Within PBE0-D3(BJ)/SMD//B3LYP-D4, the aqueous cleavage of the Si-Si bond of Si(OH)3-SiH2BH3⁻ (a cluster model of boron-doped silicon) by HF (3 additional explicit water molecules, 1 M etchant, associative mechanism) (remark: this method missed its lab check) is found to have a ΔG‡(25 °C, largest rise from reactants or any earlier minimum) of 167.0 kJ mol⁻¹ and a common logarithm of the transition-state theory (TST) rate per bond per second in 1 molar etchant at 25 °C of -16.5.
Within r²SCAN+rVV10, Cu5 cluster adsorbed on monolayer MoSe₂ (most stable structure located, not reacted with the substrate) (remark: this method missed its lab check) is found to have an energy gain per atom on clustering of isolated adatoms (positive if clustering is favorable) of 0.82 eV, an E_detach (one atom to an isolated adatom) of 1.30 eV, an E/atom above the bulk metal of 1.70 eV, an Eb = (E_slab + n E_atom − E_cluster/slab)/n of 2.44 eV and a fragmentation energy into adsorbed clusters of 3 and 2 atoms of 1.81 eV.
Within HSE06 hybrid DFT, Ru on Hf's site in monoclinic HfO2 [P21/c] (in its lowest form at each charge) (remark: not checked against measurements) is found to have a defect relaxation volume for q = 0 of -2.5 Å^3.
Within r2SCAN meta-GGA, a perfect crystal of bcc Mo (pulled normal to (310) at 0 K with the lateral lattice held and no shear, in its smallest cell, which allows no slip) (remark: not checked against measurements) is found to have a highest normal stress reached in ideal tensile deformation of 42.4 GPa.
Within r²SCAN+rVV10, wurtzite GaN co-doped with Sr (25% of cation sites) and Ge (25% of cation sites) (no applied stress, one SQS realization with cell contents Ga₂₄Sr₁₂Ge₁₂N₄₈) is found to have an ECN of Ga of 3.7, a mean bond distance of Ga to its bonded neighbours of 1.958 Å, an ECN of Sr of 4.2, a mean bond distance of Sr to its bonded neighbours of 2.449 Å, an ECN of Ge of 3.7 and a mean bond distance of Ge to its bonded neighbours of 1.881 Å.
Within r²SCAN-D4//ωB97X-D3(BJ), F⁻ production by DEA to gas-phase AlF₂Br with AlFBr as the neutral fragment (remark: not checked against measurements) is found to have a 0 K thermochemical threshold energy of 3.15 eV.
Within ωB97M-V//ωB97X-D3(BJ), gaseous Zn(OH) (name: hydroxozinc) (remark: not checked against measurements) is found to have an IE_v of 8.70 eV, an adiabatic IP of 8.64 eV, an E(neutral) − E(anion) with both at the neutral equilibrium geometry of 1.45 eV, an adiabatic electron affinity of 1.56 eV and a vertical detachment energy of the anion of 1.68 eV.
Within scalar-relativistic PBE0, an isolated neutral Xe–Lu atom pair (for the lowest-energy unrestricted determinant found) (remark: unlike r2SCAN's) is found to have a number of excess majority-spin electrons at a distance of 0.4 Å of 3.
Within optB88-vdW//rev-vdW-DF2, the dissociation of adsorbed SiHF₃ into adsorbed SiF₃ and H on Si/Ti-terminated C54 TiSi₂(131) (a < b < c setting) (remark: the same calculation in rev-vdW-DF2 missed its lab check; no saddle, as the path falls straight to the products) is found to have a barrier along the proposed path, relative to the adsorbed reactant of 0.17 eV and a maximum energy along the proposed reaction path, relative to the gas-phase reactant of -1.15 eV.
Within PBEsol (partly with r²SCAN force constants) + T-matrix and Boltzmann transport, a vacancy on Si's site in beta-Si3N4 [P63/m] (charge -4, no free-carrier scattering, 1e20 defects/cm³, averaged over directions) (remark: the same calculation in r2SCAN missed its lab check on dopants that give free carriers; the defect's scattering is probably a little low; this method makes the pure crystal's conductivity far too high; a lower structure may have been missed; this charge state may not be the stable one) is found to have a 300 K lattice thermal conductivity with phonon MFPs boundary-limited to 20 nm of 14.2 W m-1 K-1, a 300 K lattice thermal conductivity with phonon MFPs boundary-limited to 100 nm of 24.6 W m-1 K-1 and a 300 K lattice thermal conductivity with phonon MFPs boundary-limited to 1000 nm of 42.2 W m-1 K-1.
an interstitial O2 molecule in amorphous In-Zn oxide (In:Zn = 1:2) (mean over sites beside voids) was studied in r2SCAN meta-GGA (remark: a learned potential made the glass; not checked against measurements, and a related check on crystals missed), where its (0/−2) transition level below the conduction band equals 0.30 eV, its (0/−1) acceptor level below the conduction band equals 0.47 eV and its (−1/−2) double acceptor level below the conduction band equals 0.15 eV.
anatase TiO2 with 2 La for Ti and 2 Cl for O in 8 formula units (lowest arrangement found, stress-free, space group P-1) was studied in r²SCAN+rVV10 (remark: not checked against measurements; the anatase cell is probably only metastable; the anatase cell is partly reconstructed), where its ECoN(Ti) equals 4.6, its maximum deviation of titanium from its ideal crystallographic position equals 0.79 Å, its maximum deviation of oxygen from its ideal crystallographic position equals 1.07 Å and its maximum deviation of chlorine from its ideal crystallographic position equals 1.31 Å.